Computed values

[harmonic transition-state theory on r2SCAN+rVV10//rev-vdW-DF2] reaction MoCp(CO)2(NO)* → MoCp(CO)2* + NO* on Mo(111) (remark: the same calculation in rev-vdW-DF2 missed its lab check on barriers; it probably has a faster way to split): log10(kf/s⁻¹) at 200 °C = 11.2, log10(kf/s⁻¹) at 300 °C = 11.5, log10(kf/s⁻¹) at 400 °C = 11.7, log10 of the site-normalized backward rate constant in s⁻¹ at unit coverages, 300 °C = 10.0, log10 of the reaction probability per incident gas molecule at 300 °C = 0.0
[harmonic transition-state theory on RPBE//rev-vdW-DF2] Ru(CO)4(a) → Ru(CO)3(a) + CO(a) on oxygen-precovered ruthenium (0001) at 7.9 O nm⁻², 1.02 nm² cell: log10(kf/s⁻¹) at 200 °C = 11.7, log10(kf/s⁻¹) at 300 °C = 11.9, log10(kf/s⁻¹) at 400 °C = 12.0, log10 of the site-normalized backward rate constant in s⁻¹ at unit coverages, 300 °C = 8.1, log10 of the reactive sticking probability at 300 °C, assuming no blocking by the layer = -0.1
[harmonic transition-state theory on r2SCAN+rVV10//rev-vdW-DF2] surface reaction CH2CHCH2O_ads → CH2CHCH2_ads + O_ads on single-crystal Rh(111) (remark: the same calculation in rev-vdW-DF2 missed its lab check on barriers; the slab's lower magnetic state isn't used): log10(kf/s⁻¹) at 200 °C = 5.1, log10(kf/s⁻¹) at 300 °C = 6.6, log10(kf/s⁻¹) at 400 °C = 7.6, log10 of the site-normalized backward rate constant in s⁻¹ at unit coverages, 300 °C = -1.0